Relaxed structures from a DFT study of C on B's site next to N on B's site in BN (P63/mmc); at the measured lattice

They can include metastable forms, forms that only their symmetry keeps from distorting, and reference structures, such as a clean host or a free molecule. Many lattices were held, and may come from another functional. Learned potentials proposed many of the starting structures, and made any amorphous part.

A supercell with the defect (46 B, 1 C and 49 N atoms, charge -1), relaxed in r2SCAN:
96
Lattice="7.512 0 6.661 -7.512 0 6.661 0 -8.6741 -6.661" pbc="T T T"
B 0.011 -7.203 -4.985
B -3.768 -7.952 -1.685
B 3.744 -7.954 -1.65
B -1.264 -7.95 -1.677
N -2.515 -7.226 -1.677
N -0.01 -7.227 -1.672
N 2.493 -7.227 -1.653
B -0.012 -5.78 -1.67
B 2.493 -5.781 -1.668
N -1.264 -5.058 -1.661
N 1.241 -5.059 -1.677
N -0.013 -2.89 -1.702
B 1.242 -7.954 -1.649
B -2.52 -5.777 -1.645
C 1.322 -0.646 1.423
N -3.746 -7.896 1.62
N -1.255 -7.947 1.639
N 6.289 -7.942 1.633
B 5.028 -7.235 1.64
N 0.023 -5.791 1.645
N 5.027 -5.799 1.633
N -1.16 -3.58 1.645
N 0.114 -1.383 1.564
B -1.183 -0.707 1.618
N 1.257 -7.968 1.673
N 3.781 -7.968 1.664
N -6.251 -7.924 1.665
B 2.52 -7.255 1.703
B -4.991 -7.188 1.658
B -2.487 -7.193 1.655
B 0.008 -7.235 1.651
N -4.994 -5.747 1.696
N -2.472 -5.746 1.675
B -6.249 -5.032 1.692
B -3.727 -5.032 1.684
B -1.203 -5.028 1.657
N -3.714 -3.592 1.68
B -2.431 -2.884 1.654
B 0.162 -2.866 1.671
N -2.441 -1.438 1.651
N 2.524 -5.832 1.782
B 1.287 -5.084 1.759
B 3.769 -5.095 1.755
N 1.34 -3.663 1.87
N 3.732 -3.684 1.877
N 2.54 -3.179 2.54
N -5.018 -2.893 4.932
B -1.263 -7.95 4.978
B 1.241 -7.953 4.965
N -2.515 -7.227 4.99
N -0.01 -7.226 4.982
N 2.493 -7.228 4.996
B -2.515 -5.78 4.995
B -0.007 -5.778 5.019
B 2.493 -5.779 5.044
N -3.766 -5.059 4.988
N -1.261 -5.058 5.007
B -6.27 -3.61 4.966
B -3.769 -3.611 4.974
B -1.259 -3.61 5.009
B 6.244 -3.61 4.997
N -2.512 -2.89 4.975
N -0.006 -2.889 5.049
N 4.992 -2.889 5.036
B -5.021 -1.448 4.963
B -2.516 -1.445 4.971
B -0.008 -1.445 5.029
B 4.993 -1.445 5.018
N -3.765 -0.722 4.95
N -1.261 -0.721 4.983
N 3.744 -0.722 5.05
N 1.242 -5.058 5.074
N 3.744 -5.058 5.072
B 1.254 -3.607 5.116
B 3.731 -3.607 5.107
B 2.493 -1.455 5.115
N 1.242 -0.721 5.053
N 2.493 -2.884 5.281
N -5.094 -1.245 7.79
B -3.821 -0.663 8.107
N 0.013 -5.762 8.349
B -1.252 -5.047 8.319
N -1.287 -3.605 8.309
N 1.254 -3.594 8.345
B -2.593 -2.892 8.347
B -0.024 -2.887 8.322
B 2.526 -2.882 8.338
N -2.573 -1.43 8.255
N -0.023 -1.443 8.324
N 2.523 -1.443 8.343
B -1.299 -0.728 8.297
B 1.249 -0.734 8.335
B 3.794 -0.732 8.328
B -0.011 -1.445 11.612
N -1.264 -0.721 11.635
N 1.24 -0.722 11.584

A supercell with the defect (46 B, 1 C and 49 N atoms, charge -1), relaxed in HSE06:
96
Lattice="7.512 0 6.661 -7.512 0 6.661 0 -8.6741 -6.661" pbc="T T T"
B 0.016 -7.205 -4.984
B 3.738 -7.951 -1.651
B -3.774 -7.949 -1.681
B -1.27 -7.947 -1.673
N -2.521 -7.224 -1.675
N -0.016 -7.224 -1.67
N 2.488 -7.225 -1.653
B -0.018 -5.777 -1.668
B 2.487 -5.778 -1.664
N -1.27 -5.055 -1.662
N 1.235 -5.056 -1.672
N -0.019 -2.888 -1.695
B 1.236 -7.951 -1.648
B -2.526 -5.775 -1.648
C 1.328 -0.644 1.441
N -3.739 -7.893 1.621
N -1.25 -7.949 1.641
N 6.295 -7.945 1.637
B 5.034 -7.239 1.64
N 0.028 -5.795 1.646
N 5.034 -5.804 1.631
N -1.15 -3.581 1.645
N 0.123 -1.383 1.574
B -1.174 -0.71 1.623
N 1.262 -7.972 1.672
N 3.788 -7.972 1.664
N -6.246 -7.924 1.669
B 2.525 -7.26 1.699
B -4.985 -7.188 1.657
B -2.479 -7.192 1.655
B 0.013 -7.239 1.651
N -4.988 -5.747 1.692
N -2.465 -5.746 1.673
B 3.776 -5.1 1.746
B -6.244 -5.034 1.688
B -3.721 -5.033 1.68
B -1.195 -5.03 1.657
N -3.707 -3.593 1.676
B -2.422 -2.886 1.654
B 0.174 -2.87 1.674
N -2.434 -1.44 1.653
N 2.53 -5.837 1.77
B 1.292 -5.089 1.754
N 1.351 -3.669 1.866
N 3.732 -3.689 1.867
N 2.548 -3.201 2.528
N -5.024 -2.89 4.945
B 1.235 -7.95 4.969
B -1.269 -7.948 4.981
N -2.521 -7.225 4.992
N -0.016 -7.224 4.984
N 2.487 -7.225 4.995
B -2.52 -5.778 4.997
B -0.013 -5.775 5.017
B 2.487 -5.776 5.036
N -3.772 -5.056 4.992
N -1.267 -5.055 5.007
B -6.276 -3.608 4.975
B -3.775 -3.608 4.982
B -1.265 -3.608 5.01
B 6.238 -3.608 4.996
N -2.519 -2.888 4.981
N -0.013 -2.887 5.045
N 4.986 -2.887 5.028
B -5.027 -1.446 4.975
B -2.521 -1.443 4.979
B -0.014 -1.443 5.029
B 4.987 -1.443 5.014
N -3.771 -0.719 4.96
N -1.267 -0.719 4.988
N 1.236 -0.719 5.049
N 3.738 -0.719 5.045
N 1.236 -5.055 5.066
N 3.738 -5.055 5.061
B 1.247 -3.604 5.104
B 3.724 -3.604 5.089
B 2.487 -1.452 5.106
N 2.486 -2.881 5.262
N -5.091 -1.235 7.809
B -3.813 -0.659 8.115
N 0.018 -5.763 8.346
B -1.247 -5.049 8.316
N -1.283 -3.607 8.307
N 1.259 -3.595 8.341
B -2.592 -2.897 8.345
B -0.021 -2.89 8.32
B 2.532 -2.885 8.334
N -2.57 -1.432 8.258
N -0.018 -1.446 8.323
N 2.529 -1.446 8.341
B -1.295 -0.731 8.299
B 1.254 -0.737 8.334
B 3.801 -0.736 8.327
B -0.017 -1.442 11.62
N -1.27 -0.719 11.638
N 1.234 -0.719 11.596

A supercell with the defect (46 B, 1 C and 49 N atoms, charge -1), relaxed in PBEsol:
96
Lattice="7.512 0 6.661 -7.512 0 6.661 0 -8.6741 -6.661" pbc="T T T"
B 0.016 -7.205 -4.987
B -3.77 -7.954 -1.679
B -1.266 -7.951 -1.673
N -2.517 -7.227 -1.675
N -0.012 -7.229 -1.671
N 2.491 -7.229 -1.653
B -0.014 -5.782 -1.674
B 2.491 -5.783 -1.675
N -1.266 -5.059 -1.663
N 1.239 -5.06 -1.684
N -0.014 -2.892 -1.705
B 1.239 -7.955 -1.645
B 3.742 -7.955 -1.647
B -2.521 -5.779 -1.646
C 1.318 -0.646 1.401
N 0.116 -1.382 1.549
N -3.745 -7.9 1.603
N -1.252 -7.945 1.633
N 6.29 -7.941 1.629
B -4.992 -7.191 1.649
B -2.485 -7.193 1.646
B 5.03 -7.233 1.642
N 5.027 -5.794 1.64
N -1.154 -3.578 1.648
N -2.44 -1.438 1.647
B -1.181 -0.708 1.61
N 1.259 -7.966 1.678
N 3.783 -7.967 1.669
N -6.248 -7.93 1.655
B 2.522 -7.255 1.713
B 0.011 -7.232 1.653
N 0.029 -5.784 1.651
N -4.992 -5.749 1.692
N -2.469 -5.746 1.672
B -6.247 -5.033 1.692
B -3.726 -5.033 1.68
B -1.201 -5.026 1.659
N -3.711 -3.592 1.676
B -2.428 -2.884 1.653
B 0.163 -2.861 1.668
N 2.527 -5.83 1.8
B 1.293 -5.079 1.77
B 3.77 -5.092 1.768
N 1.355 -3.653 1.889
N 3.724 -3.677 1.904
N 2.543 -3.128 2.494
N -5.02 -2.895 4.93
B -1.265 -7.952 4.979
B 1.239 -7.955 4.969
N -2.517 -7.229 4.99
N -0.012 -7.228 4.983
N 2.491 -7.229 5
B -2.517 -5.782 4.993
B -0.01 -5.78 5.02
B 2.49 -5.781 5.045
N -3.768 -5.06 4.982
N -1.263 -5.059 5.008
B -6.272 -3.612 4.958
B -3.771 -3.613 4.969
B -1.262 -3.612 5.013
B 6.243 -3.612 4.996
N -2.515 -2.892 4.978
N 4.991 -2.891 5.04
B -5.023 -1.45 4.976
B -2.518 -1.447 4.978
B -0.01 -1.446 5.039
B 4.991 -1.446 5.022
N -3.767 -0.723 4.959
N -1.263 -0.723 4.991
N 1.24 -5.059 5.074
N 3.742 -5.058 5.068
B 1.249 -3.609 5.119
B 3.731 -3.609 5.108
N -0.009 -2.891 5.058
B 2.491 -1.454 5.121
N 1.24 -0.723 5.062
N 3.742 -0.723 5.056
N 2.491 -2.886 5.267
N -5.093 -1.258 7.764
B -3.821 -0.668 8.088
N -2.572 -1.431 8.248
B -1.248 -5.046 8.326
N -1.287 -3.604 8.318
N 1.255 -3.592 8.344
B -0.023 -2.886 8.325
B 2.529 -2.882 8.336
N -0.021 -1.442 8.325
N 2.525 -1.442 8.342
B -1.298 -0.727 8.293
B 1.251 -0.734 8.337
B 3.797 -0.732 8.327
N 0.015 -5.762 8.352
B -2.589 -2.892 8.352
B -0.013 -1.446 11.613
N -1.266 -0.723 11.636
N 1.238 -0.723 11.59

A supercell with the defect (46 B, 1 C and 49 N atoms, charge -1), relaxed in RPBE:
96
Lattice="7.512 0 6.661 -7.512 0 6.661 0 -8.6741 -6.661" pbc="T T T"
B 0.013 -7.206 -4.978
B -3.767 -7.953 -1.693
B -1.263 -7.951 -1.685
B 1.242 -7.955 -1.654
B 3.745 -7.955 -1.656
N -2.514 -7.227 -1.683
N -0.01 -7.228 -1.677
N 2.494 -7.228 -1.654
B -0.011 -5.781 -1.667
B 2.493 -5.782 -1.663
N -1.263 -5.059 -1.656
N 1.242 -5.059 -1.668
N -0.012 -2.891 -1.703
B -2.519 -5.779 -1.641
C 1.318 -0.649 1.403
N -3.748 -7.902 1.622
N -1.255 -7.946 1.631
N 6.288 -7.942 1.628
B 0.008 -7.232 1.644
B 5.028 -7.233 1.634
N 0.025 -5.785 1.64
N 5.025 -5.795 1.628
N -1.16 -3.579 1.649
N 0.11 -1.385 1.553
B -1.184 -0.708 1.612
N 1.257 -7.966 1.666
N 3.781 -7.966 1.659
N -6.25 -7.93 1.673
B 2.519 -7.253 1.7
B -4.993 -7.192 1.669
B -2.488 -7.195 1.656
N -4.995 -5.75 1.714
N -2.472 -5.748 1.683
B -6.249 -5.034 1.707
B -3.729 -5.034 1.697
B -1.204 -5.028 1.66
N -3.714 -3.593 1.691
B -2.432 -2.884 1.659
B 0.157 -2.863 1.671
N -2.443 -1.438 1.651
N 2.524 -5.828 1.787
B 1.288 -5.078 1.764
B 3.768 -5.09 1.76
N 1.345 -3.653 1.886
N 3.729 -3.676 1.898
N 2.541 -3.133 2.523
N -5.018 -2.894 4.933
N -3.764 -0.723 4.938
B -1.263 -7.951 4.967
B 1.242 -7.954 4.955
N -2.514 -7.228 4.983
N -0.009 -7.227 4.974
N 2.494 -7.228 4.993
B -2.514 -5.781 4.996
B -0.007 -5.779 5.021
N -3.766 -5.06 4.995
N -1.261 -5.059 5.01
B -6.269 -3.611 4.969
B -3.768 -3.612 4.976
B -1.259 -3.611 5.012
B 6.245 -3.611 5.002
N -2.512 -2.891 4.976
N 4.993 -2.89 5.045
B -5.02 -1.449 4.959
B -2.515 -1.446 4.964
B -0.007 -1.446 5.027
B 4.994 -1.446 5.015
N -1.26 -0.722 4.973
N 1.243 -0.723 5.048
N 3.745 -0.723 5.045
B 2.493 -5.781 5.053
N 1.243 -5.058 5.086
N 3.745 -5.058 5.084
B 1.253 -3.608 5.13
B 3.733 -3.608 5.124
N -0.006 -2.89 5.055
B 2.494 -1.454 5.118
N 2.494 -2.884 5.294
N -5.095 -1.26 7.752
B -3.825 -0.669 8.092
N -2.574 -1.432 8.244
B -1.251 -5.047 8.323
N -1.287 -3.604 8.312
B -2.589 -2.892 8.348
B -0.024 -2.887 8.326
B 2.526 -2.883 8.347
N -0.023 -1.442 8.323
N 2.522 -1.442 8.346
B -1.3 -0.728 8.29
B 1.249 -0.733 8.333
B 3.793 -0.732 8.327
N 0.013 -5.763 8.362
N 1.253 -3.593 8.356
B -0.01 -1.446 11.601
N -1.264 -0.722 11.622
N 1.24 -0.722 11.567
